Simulation summary

[PBE] Si3GeO8 [C2] (remark: doubtful: it includes the strain energy of another functional's geometry): alloy formation enthalpy from the P41212 parent compounds SiO2 and GeO2 = 7.583 meV/atom
[PBE+D3] orthorhombic ordered Si0.5Ge0.5O2 [C2221] (remark: doubtful: it includes the strain energy of another functional's geometry): alloy formation enthalpy from the P41212 parent compounds SiO2 and GeO2 = 9.060 meV/atom